Simulation summary

Compound  Functional  N(E) within ~0.2 eV of EF [states/eV per atom]  Average Fermi velocity [10⁵ m/s]
NaCl-type LuTe  DFT-PBEsol  0.540  8.298